Calculated properties

At the SevenNet-l3i5 (machine-learned potential) level, neutral O at an interstitial site in Sc5Ir3 in No. 193 (32-atom cell, Ir-rich) shows a ΔE_f of -4.1 eV.

At the r²SCAN level, a neutral Y vacancy in Y2Ni4Ga3Si in No. 115 (30-atom cell, from the pure elements) shows a ΔE_f of 4.5 eV.

According to vdW-DF-cx, a neutral Pt vacancy in PtNi3GeSi3 in No. 146 (32-atom cell, from the pure elements) (remark: doubtful: it includes the strain energy of another functional's geometry) has a ΔE_f of 0.9 eV.

According to GGA-PBEsol, a neutral native F interstitial in Fr2CuF6 in No. 225 (36-atom cell, from the pure elements) (remark: doubtful: the cells may differ in a second way, such as a distortion that only some of them made, so their differences needn't come from the stated change) has a ΔE_f of 0.4 eV.

At the WC level, a neutral Sb vacancy (site 3 of 5) in In3Ga4As2Sb5 in No. 1 (28-atom cell, from the pure elements) (remark: doubtful: it includes the strain energy of another functional's geometry) shows a ΔE_f of 2.6 eV.

According to LDA, a neutral As vacancy in GaAl3N3As in P3m1 (32-atom cell, from the pure elements) (remark: doubtful: it includes the strain energy of another functional's geometry) has a ΔE_f of -0.2 eV.

According to MACE-MPA-0 (machine-learned potential), a neutral Cd vacancy (next to 1 Se and 3 Te) in Cd4HgSeTe4 in No. 8 (30-atom cell, from the pure elements) has a ΔE_f of 1.5 eV.

According to MACE-MPA-0 (machine-learned potential), a neutral P-on-Pt antisite (11-fold site) in Pt5CdP in No. 123 (28-atom cell, from the pure elements) has a ΔE_f of 0.9 eV.

According to MS0, a neutral Mo vacancy (next to 5 S and 1 Te) in a sheet of Mo3S5Te (27-atom cell, from the pure elements) (remark: doubtful: it includes the strain energy of another functional's geometry) has a ΔE_f of 6.3 eV.

At the OFR2 level, a neutral Y-on-Zn antisite in Y3Zn2Ga in No. 123 (24-atom cell, from the pure elements) (remark: doubtful: it includes the strain energy of another functional's geometry) shows a ΔE_f of 2.0 eV.

According to SG4, a neutral Au-on-Mg antisite (site 1 of 2) in Mg3Au12In in No. 123 (32-atom cell, from the pure elements) (remark: doubtful: it includes the strain energy of another functional's geometry) has a ΔE_f of 1.5 eV.

At the r²SCAN level, a neutral Ti-on-Te antisite in TiPd9Te2 in P4/mmm (24-atom cell, from the pure elements) shows a ΔE_f of -1.6 eV.